Simulation summary

Crystal; Symmetry; Case; Method; Relative weight of the Wigner coherence term in κ_lat at room temperature (BTE with an ML interatomic potential) [%]; Fractional four-phonon scattering rate Γ4/Γ_tot of heat-carrying phonons at room temperature from the Boltzmann transport equation (BTE) using an ML interatomic potential [%]; Λ50 at room temperature (phonon BTE, MLIP) [nm]; Phonon thermal conductivity along a at room temperature from the BTE with MLIP force constants [W/m-K]; Phononic thermal conductivity κph parallel to the crystallographic b axis at room temperature from the BTE with a machine learning potential (MLP) [W/m-K]; Lattice thermal conductivity κL in the c direction at room temperature from the phonon BTE with a machine learning interatomic potential [W/m-K]
Be2SiO4; I-42d; temperature: 300; Boltzmann equation in PET-MAD, on a structure that the potential relaxed and DFT didn't; 0.87; 2.1; 130.1; 89.83; 89.83; 87.06
GaGeP; R3m; temperature: 300; Boltzmann equation in PET-MAD, on a structure that the potential relaxed and DFT didn't; 0.00; 10.0; 379.0; 46.25; 46.25; 35.90
MgLa2O2S2; R-3m; temperature: 300; Boltzmann equation in PET-MAD, on a structure that the potential relaxed and DFT didn't; 3.69; 8.0; 14.0; 5.70; 5.70; 2.37
Ga4ZnON4; I-4; temperature: 300; Boltzmann equation in PET-MAD, on a structure that the potential relaxed and DFT didn't; 0.44; 4.6; 259.2; 49.51; 49.51; 46.09
BeGaBSe4; I-4; temperature: 300; Boltzmann equation in PET-MAD, on a structure that the potential relaxed and DFT didn't; 0.32; 3.3; 125.4; 13.53; 13.53; 18.06
BiSbTe4; P3m1; temperature: 300; Boltzmann equation in PET-MAD, on a structure that the potential relaxed and DFT didn't; 14.02; 7.2; 19.4; 2.02; 2.02; 0.33
IrSiAs; Pmn21; temperature: 300; Boltzmann equation in PET-MAD, on a structure that the potential relaxed and DFT didn't; 0.09; 3.6; 105.9; 29.05; 25.07; 31.90
SnHgCs2Te4; I-42m; temperature: 300; Boltzmann equation in PET-MAD, on a structure that the potential relaxed and DFT didn't; 12.28; 15.0; 11.6; 0.40; 0.40; 0.85